Calculated properties

Formula  Space group  Functional  Atomic volume [Å³/atom]
PtSeTe  P3m1  GGA-PBE  23.3